| crystal | symmetry | system | functional | remark | result |
|---|---|---|---|---|---|
| gas-phase ion-pair formation e⁻ + n-C3F7OCH3 → CF3CF2CF2OCH2⁺ + H⁻ + e⁻ | - | parent molecule: heptafluoropropyl methyl ether | PBE0-D3(BJ)//ωB97X-D3(BJ) | not checked against measurements | thermochemical threshold at 0 K 11.65 eV |
| amorphous Si3N4 surface with 4.3 NH2 nm⁻² and 4.3 NH nm⁻² | - | reaction [C2H2N3]* + MoO2Cl2 → Cl* + [C2H2N3]MoO2Cl at a full inhibitor layer of 1,2,4-triazole (bound by triazole + NH2* → C2H2N3* + NH3; 3.4 per nm²), 1.16 nm² cell | r²SCAN+rVV10 | not checked against measurements; its edge-sharing tetrahedra may be unusually reactive; one patch of a glass that a learned potential made; the slab has a lower form | ΔE, separated reactants → adsorbed products -0.68 eV; overall reaction energy, separated reactants to separated products 0.40 eV |
| MgO (magnesia) | - | lead replacing magnesium (Pb_Mg), in its lowest form at each charge | HSE06 | the supercell may bias an open shell's anisotropy; not checked against measurements | slope of defect formation energy vs. (001) biaxial tensile strain, charge state +1, Fermi level at VBM -221 meV/%; slope of defect formation energy vs. tensile strain, uniaxial stress along [110], charge +1, Fermi level at the valence band edge -105 meV/% |
| tetragonal Ir2LaAs2 | P4/nmm | r2SCAN structure | LAK + Boltzmann transport with a constant mean free path | not checked against measurements | three-axis average of the transverse orbital MR at a field-mean free path product of 100 T nm 1.6 %; three-axis average of the transverse orbital MR at a field-mean free path product of 1000 T nm 32 %; relative resistivity change from orbital motion in a longitudinal magnetic field, averaged over three axes at Bℓ = 100 T nm 0.42 %; relative resistivity change from orbital motion in a longitudinal magnetic field, averaged over three axes at Bℓ = 1000 T nm 9.0 % |
| gas-phase dissociative ionization e⁻ + BMe2(NHMe) → BMe2⁺ + NHMe + 2 e⁻ | - | - | ωB97M-V//ωB97X-D3(BJ) | not checked against measurements | thermochemical threshold at 0 K 11.49 eV |
| hexagonal Ti5Si3 (pentatitanium trisilicide) | P6_3/mcm | antisite titanium on the silicon sublattice (Ti_Si) | RPBE + defect scattering theory | not checked against measurements; only the initial slope, as a whole at.% may add far less | Δρ0,avg/c in the dilute limit 91.1 μΩ cm per at.% |
| an isolated pair of neutral H and Ca atoms | - | lowest electronic state found, spin-unrestricted | scalar-relativistic Hartree-Fock | unlike r2SCAN's | N↑ − N↓ at 0.125 Å separation 1 |
| perovskite-phase BaTiO3 with Zr occupying 2 of the Ti sites in 8 formula units | - | one quasi-random cell, stress-free, space group Cm, pseudocubic axes a ≤ b ≤ c | r²SCAN+rVV10 | not checked against measurements; the cell is polar, so this may be a frozen ferroelectric's response; includes local shifts around the defects | ionic polarization calculated from formal charges 21.4 μC/cm² |